formula, space group, case, functional, remark, emission width at 300 K (electron capture at charge 0) [eV]
CaGe(BO3)2, R-3, Be on B's site, r2SCAN with HSE06 band edges, further charges may be stable, 0.80